Calculated properties

Formula, Space group, System, Theory, Result
MgLa2Y, P4mm, -, r2SCAN+D3(BJ), formation energy 0.0 eV per atom
Mo2RuAl5, P4/mmm, "neutral Al vacancy (next to 8 Al and 4 Mo), 32-atom cell", r2SCAN, density of states within about 0.4 eV of the Fermi level 0.652 states/eV per atom
FeRh3Al2, P4/mmm, "Ni substituting for Fe, 1 in 4", PBEsol, density of states within about 0.4 eV of the Fermi level 0.516 states/eV per atom; spin polarisation near the Fermi level -46.13 %; net spin moment of the cell 13.86 μB; largest spin moment on one atom 3.228 μB
Ag5BiTe6, No. 12, "neutral tellurium on the silver site (site 1 of 3), 36-atom cell", rMS-RPBEl, density of states within about 0.4 eV of the Fermi level 0.487 states/eV per atom
CaY2Se4, Imma, -, PBEsol, hole mass (harmonic mean over directions) 0.579 m_e; shear modulus (Hill average) 30.52 GPa; Young's modulus (Hill average) 74.90 GPa; Poisson's ratio (Hill average) 0.227; longitudinal speed of sound in a polycrystal 4.314 km/s
Ta2TiC2Si, No. 107, "neutral vacant silicon site, 30-atom cell", r2SCAN+SOC, density of states within about 0.4 eV of the Fermi level 0.368 states/eV per atom
HfZrS3Se, No. 12, "freestanding sheet, 1 layer", HSEsol, electron affinity 5.2 eV
Sc4GaAlN2, No. 187, "(11-20) surface plane, 6.4 Å film", HISS, work function 2.9 eV